Calculated properties

Formula & Symmetry & Theory & Result & lab value \\
\hline
tetragonal BaV4O9 & P4/n, No. 85 & r2SCANh & magnetic moment per atom 0.0 μ_B/atom & - \\
fct FePt & - & PBEsol & mean spin polarization of the phonon-limited electrical conductivity 78 %; maximum spin polarization of the phonon-limited current over all directions 80 %; magnitude of the mean phonon-limited current spin polarization 78 %; phonon-limited electrical resistivity at room temperature in the lowest-resistivity direction 3.66 μΩ·cm & - \\
monoclinic FeGe & C2/m, No. 12 & r2SCAN & max. atomic moment 2.55 Bohr magnetons; saturation magnetisation μ_0M_s 0.93 T; absolute value of the spin polarization at E_F 23 %; ferromagnetic stabilization energy relative to the lowest competing magnetic order 29 meV per magnetic atom & ordered moment = 0.8 μB (monoclinic (CoGe type), for Fe, 20 K, 2c site, average over incommensurate modulation); FeGe (B20, P213): saturation moment per atom = 0.5 μB (bulk, field-saturated helimagnet) \\
Li2NiO2F & C2/m & r2SCAN+U & enthalpy of formation -2.1 eV atom⁻¹ & - \\